Calculations on Y-site Si next to O-site F in bixbyite Y2O3 (defect charge +2, C1 point symmetry) with HSE06 at r2SCAN's lattice yield a mean distance from Si to 4 O neighbours (for the defect's Si) of 1.684 Å and a mean distance from F to 3 Y neighbours (for the defect's F) of 2.276 Å.

With DFT (r2SCAN), we obtain for Zr-site Si next to Zr-site Ga in baddeleyite (ZrO2) (defect charge -1, C1 point symmetry) a mean distance from Si to 4 O neighbours (for the defect's Si) of 1.659 Å and a net spin moment of 0 μB.

Calculations on Ga-site Zn next to Ga-site Si in β-Ga2O3 (charge state 0, 4-fold coordinated Ga site, C1 symmetry) with RPBE at r2SCAN's lattice yield a mean distance from Si to 4 O neighbours (for the defect's Si) of 1.656 Å.